{"formula": "LaMnSbO6", "sg": "P312", "xc": "PBEsol+DMFT", "largest long-lived d-shell local moment in the paramagnetic state [Bohr magnetons]": 2.962, "maximum short-time (τ = 0) d-shell moment [Bohr magnetons]": 3.162}
{"formula": "Ru2Ni2Co", "sg": "Immm", "xc": "PBEsol+DMFT", "largest long-lived d-shell local moment in the paramagnetic state [Bohr magnetons]": 0.545, "maximum short-time (τ = 0) d-shell moment [Bohr magnetons]": 1.582, "quasiparticle mass renormalisation": 1.597}